{"formula": "Al3B2Sb5", "sg": "#119", "case": "-1.5% biaxial strain in the (001) plane", "xc": "PET-MAD-S 1.6+D3(BJ) (machine-learned potential)", "V/N [A^3/atom]": 23.8}
{"formula": "RePd6Au2", "sg": "#12", "case": "+1% biaxial strain in the (010) plane", "xc": "r2SCAN", "near-Fermi-level density of states (DOS, window half-width ≈ 0.2 eV) [states/eV per atom]": 1.109, "ΔE vs. the undeformed cell [meV/atom]": 1.712, "mean in-plane normal stress in the tension-positive convention [GPa]": 1.662}
{"formula": "Zr2Ti2Ru3N7", "sg": "#160", "case": "-1.5% biaxial strain in the (0001) plane, other dimensions held", "xc": "r²SCAN+SOC", "computed energy band gap [eV]": 0.00}
{"formula": "C4H5BrN2O", "sg": "#2", "case": "at 3 GPa", "xc": "r²SCAN+D3(BJ)", "harmonic mean of the directional hole effective masses [m₀]": 2.442}